Simulation summary

BaBiSbO4 in C2/m, no. 12 by rev-vdW-DF2 => V/N 20.3 A^3/atom
Ti3Cu in Pm-3m, no. 221 by PBEsol => density of states N(E) averaged over approximately EF ± 0.4 eV 1.463 states/eV per atom
MoRu3Ge4 in R3, no. 146 by PBEsol => formation energy per atom -0.27 eV atom⁻¹
PdCuSn in P4/nmm, no. 129 by PBEsol => calculated band gap Eg 0.00 eV
MgPbSSe in P-6m2, no. 187 by LDA => harmonic average of the effective mass of holes over crystal directions 0.288 m_0
Sn4Ge2STe5 in P3m1, no. 156, neutral Sn vacancy (site 1 of 4), 36-atom host supercell, chemical potentials taken from the elemental phases by r²SCAN => E_form 0.28 eV
ordered CaSe0.8Te0.2 in I4/m, no. 87, (001) surface, 9.0-Å-thick slab by HSE06 => CBM depth below vacuum 2.18 eV
Ca2MgPd4Sb3 in P-4m2, no. 115, neutral Pd vacancy (site 1 of 3), simulation box of 30 atoms by HSE06 => density of states N(E) averaged over approximately EF ± 0.4 eV 0.367 states/eV per atom
SrAg2S2 in P-3m1, no. 164 by LDA => calculated max. energy gap near EF 0.594 eV, calculated E_LUMO − E_HOMO 0.594 eV
HfSn3SSe7 in P3m1, no. 156, Te incorporated on the Se sublattice (site 4 of 7), substituted fraction x = 1/21 by rMS-RPBEl (remark: doubtful: it includes the strain energy of another functional's geometry) => energy of substitution 0.41 eV
YTa3N6 in P21/m, no. 11 by r²SCAN => formation energy per atom -1.38 eV atom⁻¹
InAlNSb in P3m1, no. 156, neutral In vacancy, simulation box of 36 atoms by MS-PBEl => density of states N(E) averaged over approximately EF ± 0.4 eV 0.193 states/eV per atom
CaAgCuSi2, (100) thin film, t ≈ 8 Å, outermost Ag atoms replaced with Cd by optB88-vdW => calculated band gap Eg 0.00 eV
Sc3RuPt2 in P4/mmm, (110) surface, 9.3 Å film by optPBE-vdW (remark: doubtful: it includes the strain energy of another functional's geometry) => surface energy per unit area 1.62 J/m^2
Ba2Pt in R-3m, (11-20) surface, 6.8 Å film by WC => vacuum work function 2.34 eV
La2Pd3InSn4 in P-4m2, no. 115, neutral Pd vacancy (5-fold site), simulation box of 30 atoms by BEEF-vdW => density of states N(E) averaged over approximately EF ± 0.4 eV 0.486 states/eV per atom
Ti2VMoC4 in R3m, no. 160, Hf incorporated on the Ti sublattice (site 1 of 2), substituted fraction x = 1/8 by PBEsol (remark: doubtful: the cells may differ in a second way, such as a distortion that only some of them made, so their differences needn't come from the stated change) => energy of substitution 0.26 eV
La2YIn3Se6 in C2/m, no. 12 by r²SCAN => formation energy per atom -1.54 eV atom⁻¹
AgBS2 in I-42d, no. 122 by r²SCAN => modulus of rigidity (Hill average) 24.86 GPa, aggregate Young's modulus Y (VRH) 68.84 GPa, C11 151.5 GPa, C12 81.46 GPa, C13 82.63 GPa, C33 110.4 GPa
Mn3Fe5 in R-3m, no. 166 by MEAM (force field) (remark: not the ground state) => modulus of rigidity (Hill average) 40.92 GPa, aggregate Young's modulus Y (VRH) 113.0 GPa, C11 235.9 GPa, C12 128.2 GPa, C13 108.6 GPa, C33 253.8 GPa
ordered Mg0.125Cd0.125Zn0.75S in P-42m, no. 111, neutral Zn vacancy (site 1 of 3), simulation box of 32 atoms by r²SCAN => average outward displacement of the defect's nearest neighbors 0.215 angstrom, maximum displacement of a host atom from its unrelaxed position 0.217 angstrom
Rh3Ni in Pm-3m, no. 221, (111) surface, 6.4-Å-thick slab by PBEsol => magnetization M 0.52 μ_B/atom
2H-niobium diselenide, neutral Se vacancy, simulation box of 24 atoms by rev-vdW-DF2 => density of states N(E) averaged over approximately EF ± 0.4 eV 0.585 states/eV per atom
ZnSbTe2Cl in C2/m, no. 12 by PBEsol => formation energy per atom -0.36 eV atom⁻¹